According to hybrid DFT (HSE06), the Pt_Si defect in beta-Si₃N₄ in P6₃/m, no. 176 (total spin moment of 0 μB in the -2 charge state and 1 μB in the -3 charge state) (remark: the spin is unsure; such energies were too low in their lab check) has a classical (Franck-Condon) emission energy for radiative electron capture at charge -2 of 0.89 eV, a vertical absorption energy for exciting an electron from the defect at charge -3 to the conduction band of 3.22 eV, a vertical emission energy for recombination of a valence band hole with the defect in charge state -3 of 2.55 eV and a vertical photoionization energy for hole emission from charge state -2 of 4.87 eV.
At the ωB97M-V//ωB97X-D3(BJ) level, the gas-phase dissociation NsBu2 → CH3CH2CHNCH(CH3)CH2CH3 + CH3 (parent molecule: di-sec-butylaminyl radical) (remark: not checked against measurements) shows a D_0 of 0.83 eV.
At the hybrid DFT (HSE06) level, Oᵢ-Ti_In in bixbyite In₂O₃ in Ia3̄, no. 206 (charge 0, spin 1/2, on the In site with 6 O at a mean 2.19 Å, about C1 symmetry, nucleus: O with 1 Ti at 1.85 Å, 1 O at 2.04 Å and 1 In at 2.15 Å, part of the defect and with the most spin) (remark: this charge is never the stable one) shows a ¹⁷O principal hyperfine coupling constant (smallest in magnitude) of 36.0 MHz, an intermediate-magnitude principal value of the ¹⁷O hyperfine tensor of 36.4 MHz, a ¹⁷O A-tensor eigenvalue of largest magnitude of -222 MHz and a core correction A1c to the ¹⁷O Fermi-contact hyperfine coupling of 77.2 MHz.
At the rev-vdW-DF2 level, HF* on Al-terminated Al₃Ti(110) (remark: this method missed its lab check on binding energies) shows an adsorption Gibbs free energy ΔG_ads(T, p) at T = 200 °C and p = 10 Pa, harmonic approximation of 0.62 eV, an adsorption Gibbs free energy ΔG_ads(T, p) at T = 300 °C and p = 10 Pa, harmonic approximation of 0.79 eV and an adsorption Gibbs free energy ΔG_ads(T, p) at T = 400 °C and p = 10 Pa, harmonic approximation of 0.97 eV.